Computed values

BEEF-vdW on rescaled rev-vdW-DF2 geometries predicts that Co/Si-terminated CoSi(100) with one Si atom 3.0 Å below the surface replaced by Sb (remark: the same calculation in rev-vdW-DF2 missed its lab check on pure metals) has an impurity segregation energy, E(this site) − E(same site type 4.4 Å deep) of -0.14 eV.

harmonic transition-state theory on rev-vdW-DF2 predicts that the decomposition of surface-bound WO₂ to surface-bound WO and oxygen adatom on W(110) (remark: this method missed its lab check on barriers) has a log10(k_f/s⁻¹) at 200 °C of 3.4, a log10(k_f/s⁻¹) at 300 °C of 5.0, a log10(k_f/s⁻¹) at 400 °C of 6.2, a common logarithm of the rate constant of the back reaction in s⁻¹ per site, at 300 °C and unit coverages of 6.8 and a log10 of the reaction probability per incident gas molecule at 300 °C of 0.0.